Calculated properties

Task: estimate the DFT-r2SCAN result for Fe$_7$Ba$_7$F$_{34}$ (110) [C2/m].
Answer: surface energy 0.50 J/m2